Calculated properties

Crystal  Symmetry  Method  Real part of the dielectric function at 633 nm  Dielectric loss factor ε″ at 633 nm wavelength
Mg4Ir7Sb6  Im-3m  r²SCAN  14  21